Relaxed structures from a DFT study of the reaction MoO2I2* → MoOI2* + O* on Mo(110) precovered with 10.7 Si per nm²

They can include metastable forms and reference structures, such as a clean host or a free molecule. Learned potentials proposed many of the starting structures, and made any amorphous part.

A slab (Mo64Si12), relaxed in rev-vdW-DF2 with the first 32 atoms held:
76
Lattice="10.9074 0 0 -3.6358 10.2836 0 0 0 25" pbc="T T F"
Mo 0 0 6
Mo 2.727 0 6
Mo 5.454 0 6
Mo 8.181 0 6
Mo -0.909 2.571 6
Mo 1.818 2.571 6
Mo 4.545 2.571 6
Mo 7.272 2.571 6
Mo -1.818 5.142 6
Mo 0.909 5.142 6
Mo 3.636 5.142 6
Mo 6.363 5.142 6
Mo -2.727 7.713 6
Mo 0 7.713 6
Mo 2.727 7.713 6
Mo 5.454 7.713 6
Mo 0.909 1.285 8.226
Mo 3.636 1.285 8.226
Mo 6.363 1.285 8.226
Mo 9.089 1.285 8.226
Mo 0 3.856 8.226
Mo 2.727 3.856 8.226
Mo 5.454 3.856 8.226
Mo 8.181 3.856 8.226
Mo -0.909 6.427 8.226
Mo 1.818 6.427 8.226
Mo 4.545 6.427 8.226
Mo 7.272 6.427 8.226
Mo -1.818 8.998 8.226
Mo 0.909 8.998 8.226
Mo 3.636 8.998 8.226
Mo 6.363 8.998 8.226
Mo -0.905 2.573 10.43
Mo 4.54 2.569 10.43
Mo 7.272 2.571 10.435
Mo 6.368 5.148 10.424
Mo 2.724 7.725 10.445
Mo 5.454 7.712 10.445
Mo 8.183 7.7 10.446
Mo 4.54 10.278 10.424
Mo 5.452 0.003 10.496
Mo 1.818 2.571 10.454
Mo -1.816 5.139 10.497
Mo 0.905 5.144 10.453
Mo 3.626 5.143 10.475
Mo 0 7.713 10.475
Mo -3.625 10.282 10.475
Mo -0.905 10.281 10.453
Mo 9.036 1.312 12.546
Mo 5.508 3.829 12.544
Mo 3.606 1.332 12.614
Mo 0.03 3.81 12.614
Mo 7.211 6.413 12.645
Mo 1.783 6.471 12.623
Mo -1.783 8.955 12.623
Mo 3.696 9.012 12.639
Mo 6.357 1.297 12.726
Mo 8.186 3.843 12.725
Mo 4.526 6.437 12.695
Mo 6.381 8.988 12.695
Mo 0.912 1.279 12.751
Mo 2.724 3.863 12.751
Mo -0.907 6.429 12.763
Mo 0.907 8.997 12.764
Si 2.692 -0.001 14.586
Si 9.987 2.37 14.594
Si 4.553 2.777 14.594
Si 0.939 5.145 14.586
Si 6.08 5.185 14.628
Si 8.115 7.659 14.619
Si 2.785 7.775 14.617
Si 4.815 10.238 14.627
Si 5.074 0.376 14.839
Si -1.445 4.771 14.838
Si 3.422 5.417 14.844
Si -3.435 10.018 14.844
